{"formula": "NaCd2", "sg": "Fd-3m", "xc": "PBE", "mass density [g cm⁻³]": 5.340, "mean nearest-neighbor separation [angstrom]": 3.182, "lattice parameter a [angstrom]": 8.511, "⟨d⟩ from the Cd site to its 6 NNs [angstrom]": 3.009}